DFT results

Formula; Space group; Method; Remark; Result
BNbO4; F-43m; SevenNet-0 (machine-learned potential); -; "shear modulus (VRH average) 29.60 GPa; isotropic Young's modulus in the Voigt–Reuss–Hill (VRH) scheme 82.63 GPa; C11 159.7 GPa; C12 118.2 GPa; C44 37.57 GPa; Poisson's ratio (Hill) 0.396"
KGeSb; P63mc; DFT (PBEsol); -; "shear modulus (VRH average) 17.79 GPa; isotropic Young's modulus in the Voigt–Reuss–Hill (VRH) scheme 44.22 GPa; C11 59.52 GPa; C12 18.64 GPa; C13 15.28 GPa"
Ta2MoIr; P4/mmm; PET-OMat-S (machine-learned potential); -; "shear modulus (VRH average) 75.21 GPa; isotropic Young's modulus in the Voigt–Reuss–Hill (VRH) scheme 204.3 GPa; C11 318.1 GPa; C12 229.6 GPa; C13 174.9 GPa; C33 367.6 GPa"
ScPd4ZnGa2; P4/mmm; MACE-MPA-0 (machine-learned potential); doubtful: it relaxed to a cell whose proportions differ from the given one's by over 8%; "shear modulus (VRH average) 26.89 GPa; isotropic Young's modulus in the Voigt–Reuss–Hill (VRH) scheme 75.46 GPa; C11 175.4 GPa; C12 84.19 GPa; C13 128.2 GPa; C33 142.5 GPa"
YAuNiGe2; I-4m2; PET-OMat-S (machine-learned potential); -; "shear modulus (VRH average) 31.41 GPa; isotropic Young's modulus in the Voigt–Reuss–Hill (VRH) scheme 85.63 GPa; C11 138.1 GPa; C12 64.93 GPa; C13 98.40 GPa; C33 160.9 GPa"
Ba3GeO5; P-43m; SevenNet-l3i5 (machine-learned potential); -; "shear modulus (VRH average) 23.76 GPa; isotropic Young's modulus in the Voigt–Reuss–Hill (VRH) scheme 64.13 GPa; C11 92.27 GPa; C12 60.27 GPa; C44 30.98 GPa; Poisson's ratio (Hill) 0.349"
MgTiRhAl; F-43m; PET-OMAD-S+D3(BJ) (machine-learned potential); -; "shear modulus (VRH average) 62.00 GPa; isotropic Young's modulus in the Voigt–Reuss–Hill (VRH) scheme 162.3 GPa; C11 182.1 GPa; C12 121.5 GPa; C44 99.74 GPa; Poisson's ratio (Hill) 0.309"
TaCu2; I4/mmm; SevenNet-0 (machine-learned potential); doubtful: it relaxed to a cell whose proportions differ from the given one's by over 8%; "shear modulus (VRH average) 42.78 GPa; isotropic Young's modulus in the Voigt–Reuss–Hill (VRH) scheme 115.5 GPa; C11 181.8 GPa; C12 138.8 GPa; C13 94.35 GPa; C33 152.9 GPa"